AlMoV₂ [P4/mmm, #123] / r2SCAN / interband ε2 (3 eV) 22 / interband ε2 (5 eV) 11
Fe3Rh4Ga [P4/mmm] / r2SCAN / interband ε2 (3 eV) 23 / interband ε2 (5 eV) 6.2
V7Si [I4/mmm] / r2SCAN / interband ε2 (0.5 eV) 87 / interband ε2 (0.75 eV) 72 / interband ε2 (1 eV) 61 / interband ε2 (1.25 eV) 43 / interband ε2 (1.5 eV) 27 / interband ε2 (2 eV) 18
MgNi₄Sn₃Y₂ [P4̄m2, #115] / r2SCAN / interband ε2 (0.5 eV) 91 / interband ε2 (0.75 eV) 37 / interband ε2 (1 eV) 19 / interband ε2 (1.25 eV) 16 / interband ε2 (1.5 eV) 16 / interband ε2 (2 eV) 11
Cs2RbAg2F7 [I4/mmm] / r2SCAN / interband ε2 (0.5 eV) 6.3 / interband ε2 (0.75 eV) 15 / interband ε2 (1 eV) 6.9 / interband ε2 (1.25 eV) 3.1 / interband ε2 (1.5 eV) 0.97 / interband ε2 (2 eV) 0.37
BaCa₃Ni [Pmn2₁, #31] / r2SCAN+rVV10 / interband ε2 (3 eV) 3.6 / interband ε2 (5 eV) 1.9
La4PtTe2S [P2/m] / r2SCAN+rVV10 / interband ε2 (0.5 eV) 40 / interband ε2 (0.75 eV) 23 / interband ε2 (1 eV) 13 / interband ε2 (1.25 eV) 8.5 / interband ε2 (1.5 eV) 8.1 / interband ε2 (2 eV) 4.1
Fe₂MoNi [P4/mmm, #123] / r2SCAN / interband ε2 (3 eV) 27 / interband ε2 (5 eV) 8.0
AuCu₂Ni [Pmmm, #47] / r2SCAN / interband ε2 (0.5 eV) 31 / interband ε2 (0.75 eV) 34 / interband ε2 (1 eV) 42 / interband ε2 (1.25 eV) 37 / interband ε2 (1.5 eV) 30 / interband ε2 (2 eV) 18
Ca₂Pd₂Si [Fdd2, #43] / r2SCAN / interband ε2 (0.5 eV) 64 / interband ε2 (0.75 eV) 50 / interband ε2 (1 eV) 40 / interband ε2 (1.25 eV) 26 / interband ε2 (1.5 eV) 19 / interband ε2 (2 eV) 13
CuRh₂Se₄ [C2/m, #12] / r2SCAN / interband ε2 (0.5 eV) 17 / interband ε2 (0.75 eV) 28 / interband ε2 (1 eV) 25 / interband ε2 (1.25 eV) 23 / interband ε2 (1.5 eV) 20 / interband ε2 (2 eV) 21
La₂O [P4/mmm, #123] / r2SCAN / interband ε2 (3 eV) 4.8 / interband ε2 (5 eV) 2.3
Ge₃Ni₂Y₃ [Cmcm, #63] / r2SCAN / interband ε2 (0.5 eV) 30 / interband ε2 (0.75 eV) 36 / interband ε2 (1 eV) 24 / interband ε2 (1.25 eV) 21 / interband ε2 (1.5 eV) 19 / interband ε2 (2 eV) 15
Sr2Rh4Sn3Sb [P-4m2] / r2SCAN / interband ε2 (0.5 eV) 67 / interband ε2 (0.75 eV) 47 / interband ε2 (1 eV) 37 / interband ε2 (1.25 eV) 34 / interband ε2 (1.5 eV) 22 / interband ε2 (2 eV) 11
FeGa₂Sc₆ [P6̄2m, #189] / r2SCAN / interband ε2 (0.5 eV) 44 / interband ε2 (0.75 eV) 44 / interband ε2 (1 eV) 45 / interband ε2 (1.25 eV) 24 / interband ε2 (1.5 eV) 19 / interband ε2 (2 eV) 13
Y3P2Se [Immm] / r2SCAN / interband ε2 (3 eV) 7.4 / interband ε2 (5 eV) 8.9
Ge₃PtY₃ [C2/m, #12] / r2SCAN / interband ε2 (3 eV) 15 / interband ε2 (5 eV) 9.4
Mo₃Ta₅ [P2/m, #10] / r2SCAN / interband ε2 (0.5 eV) 79 / interband ε2 (0.75 eV) 46 / interband ε2 (1 eV) 36 / interband ε2 (1.25 eV) 34 / interband ε2 (1.5 eV) 26 / interband ε2 (2 eV) 22
AuCHfTi₂ [P4/mmm, #123] / r2SCAN / interband ε2 (3 eV) 12 / interband ε2 (5 eV) 8.5
GePt₆Zn₅ [Immm, #71] / r2SCAN / interband ε2 (0.5 eV) 70 / interband ε2 (0.75 eV) 31 / interband ε2 (1 eV) 17 / interband ε2 (1.25 eV) 12 / interband ε2 (1.5 eV) 11 / interband ε2 (2 eV) 9.8
Al₄Au₃Sr [P4/mmm, #123] / r2SCAN / interband ε2 (0.5 eV) 45 / interband ε2 (0.75 eV) 49 / interband ε2 (1 eV) 27 / interband ε2 (1.25 eV) 20 / interband ε2 (1.5 eV) 18 / interband ε2 (2 eV) 8.5
La2Pt4AgAs3 [P-4m2] / r2SCAN / interband ε2 (3 eV) 13 / interband ε2 (5 eV) 8.2
CuPt₉Ti₂ [P4/mmm, #123] / r2SCAN / interband ε2 (3 eV) 21 / interband ε2 (5 eV) 5.8
GaInPt₂ [P2₁/m, #11] / r2SCAN / interband ε2 (3 eV) 11 / interband ε2 (5 eV) 8.0